Within PBE, Sc3Y2Al3N8 (Cm) (-2.4% biaxial strain in the (010) plane, other dimensions held) is found to have a hole mass (harmonic mean over directions) of 0.575 m_e, an energy relative to the unstrained cell of 17.90 meV/atom and a mean in-plane stress, positive in tension of -10.84 GPa.

MgCdTe2 (P-4m2) was studied in HSE06@PBE, where its theoretical smallest direct gap equals 2.255 eV.

Within PBEsol, Cu4In3AlO8 (P2/m) (-0.5% uniaxial strain along [001]) is found to have a volume of 13 Å³/atom.

Within MACE-MPA-0 (machine-learned potential), a freestanding sheet of H2FeO2 (+1% biaxial strain in its plane) is found to have a lowest optical phonon at the zone centre (negative if imaginary) of 189.2 cm⁻¹.

InGa2AlO6 (Cm) was studied in SevenNet-l3i5 (machine-learned potential), where its lowest optical phonon at the zone centre (negative if imaginary) equals 69.70 cm⁻¹.

Within Stillinger-Weber (force field), Zn3SSe2 (Cmc2_1) (-3% biaxial strain in the (100) plane) is found to have a volume of 21 Å³/atom.

Ge3Si2C (Imm2) (+3% uniaxial strain along [001]) was studied in PBEsol, where its theoretical band gap equals 0.0 eV.

Ga2AlN3 (P3m1) (P3m1 order with 17% unlike pairs) was studied in PBEsol, where its lattice constant a equals 3.160 Å, its lattice constant c equals 15.38 Å, its density equals 5.204 g/cm³ and its mean distance to the nearest neighbour equals 1.921 Å.